DFT results

β-Si3N4(0001) with 6.0 NH2 and 6.0 NH per nm², reaction N-SiH3* + NH2 → N-SiH2* + NH3 (hydrogen abstraction by a radical; following N-H* + SiH3(NiPr2) → N-SiH3* + HNiPr2; the grafted Si is bonded to one NH of the surface), 1.50 nm² cell
functional: r2SCAN+rVV10
remark: not checked against measurements; no other adsorption site was searched
E_ads before reaction (negative = bound): -0.16 eV

clean NiSi(010) surface (indexed in Pnma with b as the shortest axis), surface Si atom (bonded to 4 Ni and Si, and to F of the adsorbate; 0.1 Å above the adsorbate-free surface's top heavy atom) beside reacted CH2F2 (split into CH2F (on Si) and F (on Si)), at a coverage of 0.89/nm²
functional: r2SCAN on r2SCAN+rVV10 geometries
remark: the thin slab distorts; the surface is metastable, as it has a lower form; other products may be lower
ground-state partial charge on Si from Bader analysis: 1.04 e
Bader charge on Si in the core-hole state, including the charge of the hole: 0.38 e